Simulation summary

Q: What does optB88-vdW//rev-vdW-DF2 give for MoCl5 adsorbed on Mo(111) (remark: the same calculation in rev-vdW-DF2 missed its lab check on binding energies; some starts fell apart, so it may be short-lived)?
A: The harmonic free energy of adsorption at 10 Pa (200 °C) is -5.40 eV, the harmonic free energy of adsorption at 10 Pa (300 °C) is -5.11 eV and the harmonic free energy of adsorption at 10 Pa (400 °C) is -4.82 eV.